r²SCAN run on MgVIr2 (P4/mmm) finished: absolute value of eQV_zz/h at the vanadium nucleus = 0.060 MHz, EFG Vzz (Ir) = 19.4 ×10²¹ V/m², (Vxx − Vyy)/Vzz at the Ir site = 0.00, absolute value of eQV_zz/h at the iridium nucleus = 383 MHz, maximum iridium nuclear quadrupole resonance (NQR) frequency = 191 MHz
r2SCAN+rVV10 with HSE06 band edges run on orthorhombic FeSe2 (101)/tetragonal KN3 (112) heterojunction finished: valence band discontinuity ΔEv (positive if higher in FeSe2) = 1.65 eV, conduction band discontinuity ΔEc (positive if higher in FeSe2) = -2.32 eV
r²SCAN run on LaYbOs2Si2 (P4mm), 189Os Mössbauer spectrum finished: osmium isomer shift δIS (rel. to Ir-189 source) = 0.03 mm/s, nuclear quadrupole coupling constant of osmium = 15.94 mm/s, EFG Vzz (Os) = 22.4 ×10²¹ V/m², (Vxx − Vyy)/Vzz at the Os site = 0.15
r2SCAN+rVV10 run on AgCdAlTe3 (Cm) finished: rms vibrational amplitude of Al in the a direction at 298 K = 0.123 Å, root-mean-square displacement of aluminum atoms along b at 298 K = 0.124 Å, rms displacement of Al along c at 298 K = 0.123 Å, rms vibrational amplitude of Te in the a direction at 298 K = 0.129 Å, root-mean-square displacement of tellurium atoms along b at 298 K = 0.136 Å, rms displacement of Te along c at 298 K = 0.127 Å
r2SCAN+rVV10 run on cesium hexachloroosmate(IV) (Fm-3m), 189Os Mössbauer spectrum finished: nuclear quadrupole coupling constant of osmium = -27.85 mm/s, EFG Vzz (Os) = -39.1 ×10²¹ V/m², (Vxx − Vyy)/Vzz at the Os site = 0.00
r²SCAN run on BaAu2Sn2 (I4/mmm) finished: EFG Vzz (Au) = -7.82 ×10²¹ V/m², (Vxx − Vyy)/Vzz at the Au site = 0.00
r2SCAN+rVV10 run on Fr2N2Br (C2/m) finished: mean energy of the filled nitrogen 2p states measured from the valence band edge = -7.36 eV, mean energy of the filled bromine 4p states measured from the valence band edge = -4.57 eV
r²SCAN run on Ca3La2Ir2 (C2/m) finished: absolute value of eQV_zz/h at the iridium nucleus = 426 MHz, maximum iridium nuclear quadrupole resonance (NQR) frequency = 218 MHz
r2SCAN with HSE06 band edges run on BaAg2O2 (I4_1/amd), interstitial barium (Ba_i), in equilibrium with the phases into which the crystal would decompose (remark: further charges may be stable) finished: formation energy at the VBM for charge state +2 = -0.70 eV, formation energy at the VBM for charge state +1 = 1.81 eV
r²SCAN run on TaNiRuIr (Pmmm), neutral Ir vacancy, Ir-rich (remark: ends as Ru on Ir's site, 4.6 Å from a vacancy of Ru) finished: net magnetic moment change Δμ = 0.0 Bohr magnetons
r2SCAN with HSE06 band edges run on Al4SnO7 (Pmn2_1), substitutional vanadium impurity at the aluminum site, site 4b at 0.24 0.67 0.01, in the growth that favours it most finished: E_form (EF at midgap) = 0.69 eV
r2SCAN+rVV10 run on trigonal GaPO4 (0001) covered by orthorhombic NbB (001) (remark: this method failed a lab check: work of separation) finished: work of separation = 2.33 J m-2
r²SCAN run on Sr2Au2Sn (C2/c), 197Au Mössbauer spectrum finished: quadrupole splitting ΔEQ of Au = 4.36 mm/s, EFG Vzz (Au) = 40.5 ×10²¹ V/m², (Vxx − Vyy)/Vzz at the Au site = 0.31
r²SCAN run on CoAuSe2 (P6_3/mmc) finished: EFG Vzz (Au) = -40.9 ×10²¹ V/m², (Vxx − Vyy)/Vzz at the Au site = 0.00
r2SCAN+rVV10 shifted to the HSE06 gap run on C13H10N4O4 (P-1) finished: Abbe's number = 3.5
r2SCAN + spin-orbit coupling run on Zr2MnPd (P4/mmm) finished: m_orb(Zr) for M ∥ c = -0.018 Bohr magnetons, m_orb(Mn) for M ∥ c = -0.001 Bohr magnetons, orbital magnetic moment of zirconium with spins along the a axis = -0.011 Bohr magnetons, orbital magnetic moment of manganese with spins along the a axis = 0.003 Bohr magnetons
r2SCAN+rVV10 run on K2Au2P2Se6 (C2/m), 197Au Mössbauer spectrum finished: quadrupole splitting ΔEQ of Au = -4.95 mm/s, EFG Vzz (Au) = -46.6 ×10²¹ V/m², (Vxx − Vyy)/Vzz at the Au site = 0.11
r2SCAN+rVV10 run on grossite CaAl4O7 (11-1) covered by hexagonal Mg (0001) (remark: this method failed a lab check: work of separation) finished: work of separation = 1.06 J m-2
r2SCAN+rVV10 run on Ca2PtSb2 (C2/m) finished: electronic density of states at the Fermi level N(EF) = 0.29 per eV per atom, unrenormalized Sommerfeld coefficient γ0 = 3.45 mJ/(mol K²)
r²SCAN run on ScRhIr2B2 (Cmmm) finished: (Vxx − Vyy)/Vzz at the Rh site = 0.69
r²SCAN run on CuAl3P2Se2 (P-4m2) (remark: signs depend on the cell's orientation) finished: lattice-mediated part of the Pockels coefficient r51 = -0.09 pm/V, lattice-mediated part of the Pockels coefficient r13 = 0.24 pm/V
r²SCAN run on Ag2AuF (R3m) finished: EFG Vzz (Au) = 0.85 ×10²¹ V/m², (Vxx − Vyy)/Vzz at the Au site = 0.00, absolute value of eQV_zz/h at the gold nucleus = 11.3 MHz, maximum gold nuclear quadrupole resonance (NQR) frequency = 5.64 MHz
r2SCAN + spin-orbit coupling run on Sr3EuCl8 (I4/mmm) finished: magneto-crystalline anisotropy energy density K_MCA = -0.0041 MJ/m³, MAE = -0.0086 meV per magnetic atom
r²SCAN run on C15 CeOs2 finished: EFG Vzz (Os) = -27.7 ×10²¹ V/m², (Vxx − Vyy)/Vzz at the Os site = 0.00, absolute value of eQV_zz/h at the osmium nucleus = 577 MHz, maximum osmium nuclear quadrupole resonance (NQR) frequency = 288 MHz
r²SCAN run on Zr55Hf26Si12B7 metallic glass (remark: a learned potential made the glass; the density missed its lab check) finished: mean coordination by solid-angle shells = 11.810, mean bond length by solid-angle shells = 3.079 Å
r²SCAN run on SrHgO2 (R-3m) finished: EFG Vzz (Hg) = -78.4 ×10²¹ V/m², (Vxx − Vyy)/Vzz at the Hg site = 0.00
r2SCAN+U run on Mn2VO3(PO4) (Cm) finished: one-dimensional rms displacement of Mn atoms at 0 K = 0.045 Å, one-dimensional rms displacement of V atoms at 0 K = 0.039 Å, one-dimensional rms displacement of P atoms at 0 K = 0.041 Å, one-dimensional rms displacement of O atoms at 0 K = 0.061 Å
r²SCAN run on Sr6PtAu2 (Pnnm), 197Au Mössbauer spectrum finished: quadrupole splitting ΔEQ of Au = 0.50 mm/s, EFG Vzz (Au) = 4.59 ×10²¹ V/m², (Vxx − Vyy)/Vzz at the Au site = 0.47
r²SCAN run on Eu3Au (Pnma), 197Au Mössbauer spectrum finished: quadrupole splitting ΔEQ of Au = 1.62 mm/s, EFG Vzz (Au) = 15.3 ×10²¹ V/m², (Vxx − Vyy)/Vzz at the Au site = 0.04
HSE06 run on tellurium-I, bromine at a substitutional site (Br_Te) finished: donor ionization energy (0/1+) = 0.10 eV, (1-/0) thermodynamic transition level below the conduction band edge = 0.03 eV
r²SCAN run on PbB5O7F3 (Cmc2_1), at 300 K finished: intragrain lattice thermal conductivity along a for a grain size of 100 nm = 1.7 W/m-K, lattice thermal conductivity κL of an individual 100 nm crystallite along the b axis = 0.61 W/m-K
r²SCAN run on RhAu2Zn6 (C2/m), 197Au Mössbauer spectrum finished: quadrupole splitting ΔEQ of Au = -0.96 mm/s, EFG Vzz (Au) = -8.98 ×10²¹ V/m², (Vxx − Vyy)/Vzz at the Au site = 0.25